Calculated properties

## HfO2 [Pca21], Al on Hf's site next to N on O's site, charge +3, spin 1/2, on the O site with 3 Hf at a mean 2.10 Å, about C1 symmetry, nucleus: O with 1 N at 1.32 Å and 2 Hf at 2.16 to 2.52 Å, 1.32 Å from the atom with the most spin
PBEsol on HSE06 geometries results
remark: the electron may be partly the host's own
isotropic hyperfine parameter a for ¹⁷O: -10.1 MHz
anisotropic part b of the ¹⁷O hyperfine interaction (A∥ = a_iso + 2b): -39.8 MHz
¹⁷O NQCC: -10.7 MHz
site spin magnetisation (Voronoi-cell integration): 0.233 electrons

## α-cristobalite SiO2(101) with 4.9 Si-CH3 per nm², band of the umbrella of CH3 bonded to Si (8 modes per cell), 1.6 nm² cell
PBEsol results
remark: such values missed their lab check in r2SCAN+rVV10
intensity-weighted harmonic frequency ΣI_iω_i/ΣI_i: 1224 cm⁻¹